Within HSE06 ΔSCF on r²SCAN geometries, the metal atom (of those within 4 Å) whose 1s level changes most at interstitial H (charge +1) in underdense amorphous InGaZnO4 of density 5.53 g/cm³ (remark: not checked against measurements; a learned potential made the glass; some sites include a lasting rearrangement of the glass) is found to have a 1σ of the Ga 2p CLS (N = 10 sites with Ga as that atom) of 0.30 eV and a 1σ of the In 3d CLS (N = 11 sites with In as that atom) of 0.35 eV.